DFT results

gaseous CoEt(CO)4⁺, doublet, cation of: tetracarbonyl(ethyl)cobalt by ωB97X-D3(BJ) → minimum center–ligand bond length r(Co–C) 1.901 Å, longest center-to-ligand Co–C distance 2.026 Å, smallest C–Co–C bond angle 83 °, θ_max(C–Co–C) 171 °